Within LC-ωPBE-D3(BJ)/SMD//B3LYP-D4, the aqueous cleavage of the Si-O bond of SiH3-OH by F⁻ (3 further explicit waters, etchant at 1 mol/L, associative path) (remark: this method missed its lab check; no saddle was found, so a constrained structure stands in for it) is found to have a G_rel of transition state 2 (H transfer and Si–O bond rupture, 25 °C, zero at the isolated reactants) of 86.7 kJ mol⁻¹.